substitutional S on the Cu site at the metastable variant of the Σ5 (310)[001] symmetric tilt grain boundary in θ-CuAl₂, 1 solute atom per 0.91 nm²
functional: PBEsol
remark: not checked against measurements; the solute relaxes over 1 Å off that site
segregation energy from its most stable form, off the lattice sites beside an empty Cu site, in bulk CuAl2 (negative if bound) (most stable site): -1.29 eV